Compound  Case  Theory  Remark  Result
thermal ALD of IrSi on Si-terminated IrSi(011) (b < a < c setting) using Ir(acac)3 followed by SiH4  doses: 10 Pa for 2 s then 100 Pa for 10 s, with 5 s purges, acac: acetylacetonate  a mean-field microkinetic model on optB88-vdW//rev-vdW-DF2 (worse than guessing on published processes)  this model missed its lab check; growth from the precursor alone may be false; the model has no sink for the precursor's carbon, so any that stays limits growth; no growth of IrSi, with solid SiO2 favoured; that may be false, as this functional puts deposition too far uphill; not yet steady  net Ir growth per cycle (100 °C) 0.00 atoms/nm²; net Si growth per cycle (100 °C) 0.00 atoms/nm²; net Ir growth per cycle (200 °C) 0.00 atoms/nm²; net Si growth per cycle (200 °C) 0.00 atoms/nm²
thermal ALD of iridium on Ir(111) with IrCl(CO)3 as the precursor, followed by O2 and then H2  doses: 10 Pa for 2 s then 100 Pa for 10 s then 100 Pa for 10 s, with 5 s purges  a mean-field microkinetic model on optB88-vdW//rev-vdW-DF2 (worse than guessing on published processes)  this model missed its lab check; the model has no sink for the precursor's carbon, so any that stays limits growth; self-limited growth  net Ir growth per cycle (100 °C) 0.78 atoms/nm²; net Ir growth per cycle (200 °C) 10 atoms/nm²